Calculated properties

- Σ35 (513)[11-2] symmetric tilt grain boundary in fluorite NiSi2: DFT-r2SCAN (remark: a lower structure may exist) shortest Ni-Ni distance 2.48 Å, shortest Ni-Si distance 2.19 Å, shortest Si-Si distance 2.31 Å
- Ni on the Al site at the Σ3 (111)[1-10] symmetric tilt grain boundary of CsCl-type NiAl, areal solute density 7.04 atoms/nm²: DFT-r2SCAN shortest Ni-Ni distance 2.33 Å, shortest Ni-Al distance 2.76 Å, Bader charge of the Ni solute -0.23 e, expansion normal to the boundary, relative to the clean one -0.04 Å